First-principles data

We ran r2SCAN+rVV10 on KFeO<sub>2</sub> [Pbca, no. 61] and found that its cohesive energy per atom is 4.72 eV atom⁻¹.